Compound, Symmetry, Method, L* value, Redness (a*), Color parameter b*, C*ab
LaAuAl3, I4mm, DFT-r2SCAN, 80, 1, 2, 2